Computed values

Calculations on the gas-phase ion-pair formation e⁻ + Y(OH)(OEt)2 → Y(OH)(OEt)⁺ + OEt⁻ + e⁻ with r2SCAN-D4//ωB97X-D3(BJ) (remark: not checked against measurements) yield a thermodynamic threshold (T = 0 K) of 8.45 eV.

Calculations on Mo diffusion along the Si-terminated 3C-SiC(111)/Rh(111) coincidence interface (4:3 lattice match, 30° rotation, strains of 0.7% and 0.7% in SiC) with PBEsol (remark: the same calculation in r2SCAN missed its lab check; an idealized interface) yield a total activation energy for diffusion along [-101] of 3.78 eV, a total activation energy for diffusion along [1-21] of 3.78 eV, an activation energy in the easiest direction minus the bulk value of -0.45 eV and a segregation-corrected activation energy difference, Q_gb + E_seg − Q_bulk (easiest direction) of -0.53 eV.

With r2SCAN, we obtain for the N-N pair (NB–NB) in h-BN (No. 194) (at the measured lattice, charge 0, atom: B with 3 N at 1.44 to 1.49 Å, 2.5 Å from the defect) a ground-state Bader charge of B of 2.21 e and a change in B Bader charge relative to the perfect crystal of -0.01 e.

Calculations on the reaction [Ce(H2O)8]³⁺ + C3H6NO2⁻ ⇌ [Ce(C3H6NO2)(H2O)7]²⁺ + H2O in aqueous solution (ligand, in any protonation state: L-alaninate) with ωB97M-V/C-PCM//B3LYP-D4 with no outer waters (remark: the same calculation in ωB97M-V/SMD missed its lab check) yield a common logarithm of the equilibrium binding constant at 25 °C of 19.5.

Calculations on the reaction O-Hf(NEtMe)3* + AcOH → O-Hf(NEtMe)2(OAc)* + HNEtMe (co-reactant's ligand exchange; following O-H* + Hf(NEtMe)4 → O-Hf(NEtMe)3* + HNEtMe; the grafted Hf is bonded to one O and one OH of the surface) on α-cristobalite SiO2(101) with 4.9 single silanols per nm² (1.63 nm² cell) with RPBE//r2SCAN+rVV10 (remark: r2SCAN+rVV10 missed its lab check on barriers; a higher saddle may lie on the way; a lower path may exist; the saddle may be that of another motion) yield a forward reaction barrier from the adsorbed state of 0.52 eV and a ΔE‡ measured from the infinitely separated reactants of 0.53 eV.

Calculations on Ti_Sn-doped Zn2SnO4 (P4122) at 6.25% Sn-site occupancy, 7.7×10²⁰ cm⁻³ (periodic charge-neutral doping, pristine r2SCAN lattice constants, SOC not included) with TASK on r2SCAN geometries (remark: not checked against measurements) yield a calculated band gap of the pristine host of 2.894 eV and a calculated occupied–unoccupied gap of the doped cell on the sampled k-grid of 2.939 eV.

With r2SCAN-D4/SMD//B3LYP-D4, we obtain for acid hydrolysis of the Si–N bond in the silicon nitride cluster model Si(NH2)3-NH2 by H3O⁺ in aqueous solution (associative path, 1 extra explicit water, 1 M etchant) (remark: this method missed its lab check; with so few waters the barrier may be far off; ωB97M-V's Si-N barriers are far below those from measured etch rates) a Δ‡G at 25 °C (greatest increase from the reactants or any preceding local minimum) of 35.8 kJ/mol and a log10 of the pseudo-first-order Eyring rate constant per bond in s⁻¹ at 25 °C and 1 mol/L etchant of 6.5.

Calculations on one impact of a neutral 25 eV Ar atom on chlorine-terminated silicon (111) surface with one Cl on each topmost atom (θ_i = 0°, b = 1.72 Å from Cl at +2.1 Å and 1.72 Å from Si at 0 Å relative to the top, T_slab = 0 K, depth positive below the host's top atom and negative above) with r2SCAN molecular dynamics (remark: one trajectory, not a mean) yield a kinetic energy of the projectile at t = 1.2 fs of 25.02 eV, a kinetic energy of the projectile at t = 7.1 fs of 24.96 eV, a kinetic energy of the projectile at t = 13 fs of 24.38 eV, a kinetic energy of the projectile at t = 19.1 fs of 21.99 eV, a kinetic energy of the projectile at t = 25.7 fs of 17.87 eV and a kinetic energy of the projectile at t = 32.9 fs of 15.55 eV.

With r2SCAN, we obtain for an O atom (bonded to 1 Ga and 3 Zn; 3.03 Å from the defect) at interstitial H (charge -1; as a hydroxyl; nearest metals Ga at 2.5 Å, Zn at 2.6 Å, Zn at 2.7 Å, Ga at 2.7 Å and Ga at 3.6 Å) in amorphous Ga-Zn mixed oxide with a molar Ga-to-Zn ratio of 1:1 (remark: such values missed their lab check; a learned potential made the glass; metals trap two of the electrons; includes a lasting rearrangement of the glass) a C_Q (e²qQ/h) of ¹⁷O of 2.41 MHz and a quadrupolar asymmetry parameter η_Q of 0.34.

With HSE06, we obtain for La on the Sn site (LaSn) in ordered inverse spinel Zn2SnO4 (No. 91) (remark: less sure for a partly filled d or f shell; a charge may not be stable; the host's gap may be too narrow; not checked against measurements) an acceptor ionization energy (0/-) of 0.80 eV and a charge-state transition level (0/-) under the CBM of 2.51 eV.

With r2SCAN+rVV10, we obtain for the reaction Sr-O + HF → Sr-F + H-O of one molecule with one Sr-O bond in SrTiO3 in the amorphous state (one scissile bond of 2.55 Å picked for a low-energy TS, attacked Sr centre bearing 6 O, departing O bearing 1 Ti and 3 Sr at 93°, 100° and 143° to the scissile bond) (remark: a learned potential made the glass; the molecule falls apart with no barrier; the attacked bond doesn't fully break) a calculated band gap E_g of the simulation cell (Γ point, product) of 3.37 eV.

With G0W0@ωB97X-D3(BJ)//ωB97X-D3(BJ), we obtain for gaseous PMe2(OiPr) (name: isopropoxydimethylphosphine) (remark: not checked against measurements) a binding energy of occupied level 15, counted from the highest, with levels of like energy grouped of 22.4 eV, a binding energy of occupied level 16, counted from the highest, with levels of like energy grouped of 23.5 eV, a binding energy of occupied level 17, counted from the highest, with levels of like energy grouped of 24.9 eV and a binding energy of occupied level 18, counted from the highest, with levels of like energy grouped of 31.1 eV.

Calculations on a Zn atom (bonded to 4 O; 3.02 Å from the defect) at interstitial H (charge -1; as a hydroxyl; nearest metals Ga at 2.3 Å, In at 2.8 Å, In at 2.8 Å, In at 2.9 Å and Ga at 2.9 Å) in amorphous In-Ga-Zn-O (In:Ga:Zn = 2:3:1) with r2SCAN (remark: not checked against measurements; a learned potential made the glass; metals trap two of the electrons, and in HSE06 such forms are almost never as stable as charge +1; includes a lasting rearrangement of the glass; without the cell's charged background, about 0.2 eV higher per unit of positive charge; with the core hole its sign may differ) yield an initial-state Zn 1s core-level binding energy shift relative to the Zn average in the defect-free film of -0.23 eV and a Zn 1s binding energy shift without final-state effects, relative to the same atom in the absence of the defect of 0.16 eV.

With PBEsol, we obtain for an ordered alloy with Si on 1 of 8 Ga sites in GaAs (F-43m) (neutral Ga7SiAs8 cell of symmetry F-43m, in shear on (111) along [11-2], other stresses relaxed) a shear stress (true) at 21% applied shear strain of 3.22 GPa, a shear stress (true) at 24.5% applied shear strain of 3.63 GPa, a shear stress (true) at 28% applied shear strain of 3.92 GPa, a shear stress (true) at 31.5% applied shear strain of 4.07 GPa, a shear stress (true) at 35% applied shear strain of 4.09 GPa and a shear stress (true) at 38.5% applied shear strain of 4.03 GPa.

Calculations on an In atom (bonded to 5 O; 3.41 Å from the defect) at interstitial H (charge -1; as a hydroxyl; nearest metals Zn at 2.0 Å, Zn at 2.3 Å, Zn at 2.5 Å, Zn at 2.5 Å and Zn at 2.8 Å) in amorphous In-Zn mixed oxide with a molar In-to-Zn ratio of 1:5 with r2SCAN (remark: such values missed their lab check, which had only other elements; a learned potential made the glass; it may ionize in a larger cell; metals trap two of the electrons, and in HSE06 such forms are almost never as stable as charge +1) yield a C_Q(¹¹⁵In) of -125 MHz and a quadrupolar asymmetry parameter η_Q of 0.61.

With r2SCAN, we obtain for an O atom (bonded to 1 In and 2 Ga; 3.14 Å from the defect) at an O vacancy holding two H (charge 0; as two H on metals; the missing O was bonded to 2 In and 1 Ga; nearest metals Ga at 1.9 Å, Ga at 2.7 Å, In at 2.9 Å, Ga at 3.2 Å and In at 3.3 Å) in amorphous In-Ga mixed oxide with a molar In-to-Ga ratio of 1:2 (remark: not checked against measurements; a learned potential made the glass; with the core hole its sign may differ) an initial-state O 1s core-level binding energy shift relative to the O average in the defect-free film of 0.37 eV and an O 1s binding energy shift without final-state effects, relative to the same atom in the absence of the defect of -0.20 eV.

Calculations on Sc on W's site in WSi2 (I4/mmm) (rich limits set by the pure elements or spontaneous vacancies, ignoring other compounds) with PBEsol on r2SCAN geometries (remark: not checked against measurements; may not be converged with the cell's size) yield a solution energy of Sc under W-rich conditions, relative to bulk Sc of 0.78 eV and a solution energy of Sc under Si-rich conditions, relative to bulk Sc of -0.56 eV.

Calculations on outward diffusion of B at the W(110) surface (1.8 B atoms/nm², from its most stable site 2.15 to 4.3 Å deep to that up to 2.15 Å deep) with r2SCAN+rVV10 + harmonic transition-state theory on rescaled rev-vdW-DF2 geometries and vibrations (remark: not checked against measurements) yield a log10 of the rate coefficient in 1/s at 200 °C of -5.9, a log10 of the rate coefficient in 1/s at 300 °C of -2.6 and a log10 of the rate coefficient in 1/s at 400 °C of -0.2.

With HSE06, we obtain for the S-Ti pair (SO–TiHf) in m-HfO2 (charge -2, spin 1, on the O site with 3 Hf at a mean 2.08 Å, about C1 symmetry, nucleus: Ti with 6 O at 2.16 to 2.31 Å and 1 S at 2.33 Å, part of the defect and with the most spin) a ∫(ρ↑ − ρ↓) dV over the atom's Voronoi cell of 1.574 electrons, a N_s↑ − N_s↓ in the atom's PAW sphere of 0.009 electrons, an atomic p spin population ρ_p (PAW sphere) of 0.013 electrons and a d-projected spin magnetization within the atom's PAW sphere of 1.465 electrons.

Calculations on an O atom (bonded to 2 In and 1 Ga at 1.87 to 2.18 Å) in amorphous In-Ga-Zn oxide (In:Ga:Zn = 1:4:1) (defect-free, quenched sample 6) with LAK on r2SCAN geometries (remark: such values missed their lab check; a learned potential made the glass) yield a C_Q (e²qQ/h) of ¹⁷O of 5.03 MHz.

Calculations on the (60-61) twin in WC-type TaN with r2SCAN (remark: not checked against measurements; a lower structure may exist) yield a work of separation from the relaxed surface energies of the pristine crystal of 4.47 J m⁻².

With RPBE on rescaled r2SCAN geometries, we obtain for a free-standing 0.85 nm diameter [001] nanowire of Ta2Si (I4/mcm) (18 atoms per repeat, as Ta12Si6) (remark: functionals differ widely on its moments) a maximum atomic magnetic moment of 0.17 Bohr magnetons, a minimum local magnetic moment (negative if antiparallel to the largest) of -0.02 Bohr magnetons and a signed sum of atomic magnetic moments in the 18-atom cell of 0.50 Bohr magnetons.

Calculations on Ca on Al's site in Ta2AlC (P63/mmc) with PBEsol on r2SCAN geometries (remark: not checked against measurements) yield a solution energy of Ca relative to bulk Ca and bulk Al of 2.56 eV.

With r2SCAN+rVV10, we obtain for AlN (wurtzite), Be content 16.7% and Zr content 16.7% of cation sites (cell relaxed to zero stress, single Al32Be8Zr8N48 SQS, all units switched together via the layered hexagonal phase) a volume per cation at the transition state of 20.63 Å^3, a c/a ratio at the transition state of 1.314 and a calculated band gap (at the transition state) of 0.83 eV.

With HSE06, we obtain for Si on La's site next to Sr on La's site in hexagonal La2O3 (P-3m1) (charge +1, spin 1/2, about C1 symmetry, nucleus: La with 7 O at 2.34 to 2.77 Å, 2.77 Å from the atom with the most spin) (remark: a lower, rearranged state exists; the isotropic part lacks core polarization) a smallest-magnitude principal value of the ¹³⁹La hyperfine tensor of -11.6 MHz, a principal ¹³⁹La hyperfine coupling of second-largest magnitude of -12.8 MHz and a lanthanum-139 principal hyperfine constant A_zz (largest in magnitude) of -15.0 MHz.

Calculations on the reaction Ni(CH2CHCH2)(Cp)* → Ni(CH2CHCH)(Cp)* + H* on Ni/Si-terminated NiSi(111) precovered with 7.8 Ni per nm² (1.16 nm² cell) with optB88-vdW//rev-vdW-DF2 (remark: the same calculation in rev-vdW-DF2 missed its lab check on clean surfaces' barriers; the barrier may be far too high, as the path may not begin at the reactant's lowest pose) yield a TS energy vs. gas-phase reactant of -2.63 eV.

With binary-encounter-Bethe (BEB) theory on G0W0 levels//ωB97X-D3(BJ), we obtain for gaseous SiEt(OMe)2 (name: ethyldimethoxosilicon) (remark: this method missed its lab check) a σ_max (total electron-impact ionization) of 18.9 Å².

With r2SCAN+rVV10, we obtain for the reaction Zr(OH)* + 3 F* → Zr vacancy + ZrF3(OH)(g) at a top Zr atom (originally bonded to 6 F; already out on the surface, 6.4 Å from its lattice site) on fluorine-terminated m-ZrO2(-111) with a F surface density of 18.0 nm⁻² (for a reconstructed variant of the surface, lateral cell area 1.33 nm²) (remark: not checked against measurements; includes a rearrangement of the surface; the surface has many rebuilt forms, and lower ones may exist; the surface is metastable, as it has a lower form) an etch product desorption energy of 2.86 eV.

With r2SCAN with semicore states, we obtain for an O atom (bonded to 1 Ga and 3 Zn at 1.82 to 2.09 Å) in amorphous In-Ga-Zn-O (In:Ga:Zn = 5:1:6) (defect-free, melt-quenched sample 7) (remark: such values missed their lab check; a learned potential made the glass) a C_Q (e²qQ/h) of ¹⁷O of -3.63 MHz.

With RPBE, we obtain for Sb on a lattice site (SbCo) in face-centered cubic Co (remark: this method missed its lab check) a principal value of the isotropic elastic dipole tensor, P (positive = expansive) of 10.1 eV.

With PBE0-D3(BJ)//ωB97X-D3(BJ), we obtain for the gas-phase ion-pair formation e⁻ + SiI(NMe2)3 → SiI(NMe2)2⁻ + NMe2⁺ (rearranged) + e⁻ (remark: not checked against measurements) a thermodynamic threshold (T = 0 K) of 7.92 eV.

With HSE06, we obtain for Ir on the Zn site (IrZn) in wurtzite ZnO (charge +1, spin 1, about Cs symmetry, nucleus: O with 3 Zn at 1.96 to 2.04 Å and 1 Ir at 2.01 Å, 2.01 Å from the atom with the most spin, mean of 2 alike) a smallest-magnitude principal value of the ¹⁷O hyperfine tensor of -6.99 MHz, a ¹⁷O HFC principal value A_ii (second largest in magnitude) of -19.4 MHz, an oxygen-17 hyperfine interaction tensor eigenvalue farthest from zero of -29.6 MHz and an A_iso^core(¹⁷O) of 8.77 MHz.